(10-1) monoclinic vanadium(IV) telluride surface (C2/m, #12), terminated by Te over V; r2SCAN+rVV10; mean of the two principal surface stresses (tension positive) 0.6 N/m
ordered Mg₀.₂Cd₀.₈S (I-4, #82), missing sulfur atom, Wyckoff position 2c at (0, 0.5, 0.25), growth conditions giving the defect its lowest formation energy; r2SCAN+rVV10 with HSE06 band edges; formation energy at the VBM for charge state +2 -1.15 eV; formation energy at the VBM for charge state +1 0.56 eV; formation energy at the VBM for charge state 0 1.35 eV; formation energy at the VBM for charge state -1 4.09 eV; formation energy at the VBM for charge state -2 7.07 eV
α-silver aluminum oxide, Ag–Al exchange defect, charge: 0; r2SCAN; total energy change on exchanging the positions of two nearby atoms 7.70 eV
ZnSeS (74.5% S) (F-43m, #216), random mixed crystal; r2SCAN; mean first-shell distance R for Zn–Se pairs 2.43 Å; mean first-shell distance R for Zn–S pairs 2.34 Å
ordered In₀.₂₅Ga₀.₇₅Sb (P-43m, #215), Ga–In exchange defect, charge: 0; r2SCAN+rVV10; total energy change on exchanging the positions of two nearby atoms -0.10 eV
CaAg2(CO3)2 (R-3), (0001) surface, ending in Ag over CO3, from the bulk band edges; r2SCAN; VBM depth below vacuum 5.8 eV
orthorhombic BaCu₂Se₂, missing barium atom; r2SCAN with HSE06 band edges; acceptor level (-/0) above E_v 0.03 eV; acceptor level (-/0) below E_c 1.66 eV; double acceptor level (2-/-) above E_v 0.10 eV; double acceptor level (2-/-) below E_c 1.59 eV
beta-PtO2 (Pnnm), Ni on Pt's site, in equilibrium with the phases into which the crystal would decompose; r2SCAN with HSE06 band edges (remark: further charges may be stable); formation energy for E_F in the middle of the band gap 1.01 eV
PbOsO₃ (lead osmium oxide) (Fd-3m, #227), palladium dissolved at low concentration; r2SCAN (remark: it replaces Pb); heat of solution ΔH_sol at the solubility limit 0.33 eV; volume change ΔV -2.4 Å³ per solute atom
(01-12) Mo₆SbS₈ surface (R-3, #148), terminated by S over half a plane of S and Mo; r2SCAN; Δz of surface S (positive away from the slab center) 0.11 Å
magnesium tin nitride (Pna2₁, #33), native nitrogen interstitial; r2SCAN with HSE06 band edges (remark: further charges may be stable); triple donor level (2+/3+) above E_v 0.04 eV; triple donor level (2+/3+) below E_c 2.23 eV; double donor level (+/2+) above E_v 0.61 eV; double donor level (+/2+) below E_c 1.66 eV; donor level (0/+) above E_v 1.64 eV; donor level (0/+) below E_c 0.63 eV
(Y₀.₆₂₅Gd₀.₃₇₅)₂O₃ (Ia-3, #206), random mixed crystal; HSE06; calculated bandgap energy 5.4 eV
V₂O₃(SeO₃)₂ (P2₁/c, #14), substitutional molybdenum impurity at the vanadium site, at (0.04, 0.17, 0.43) on a 4e lattice site; r2SCAN+rVV10 with HSE06 band edges; unpaired electron number in the q = +1 state 0.00; unpaired electron number in the q = 0 state 1
AlF3 (Cmcm), Si on Al's site, site 8d at 0.25 0.25 0; r2SCAN with HSE06 band edges; FWHM at 300 K of the luminescence from hole capture by a centre of charge -1 1.06 eV
Ba₃Mn₂PtO₉ (barium manganese platinum oxide) (R-3m, #166), (10-14) surface plane, terminated by half a plane of Mn₂O₂ over 2 O; r2SCAN+U; energy of occupied surface states above the valence band maximum 0.23 eV; bulk CBM minus lowest unoccupied surface-state energy 0.18 eV; mean of the two principal surface stresses (tension positive) 1.0 N/m
MgS (F-43m), N on S's site; r2SCAN with HSE06 band edges (remark: further charges may be stable); luminescence band width at 300 K for capture of an electron by the defect with charge 0 0.56 eV